With r²SCAN, we obtain for LiPdCuAu [P4/nmm, No. 129] (non-spin-polarized) a B_0 of 91 GPa.
Calculations on Mn4FeBe7 [P-3m1, No. 164] with r²SCAN yield a B_0 of 115 GPa.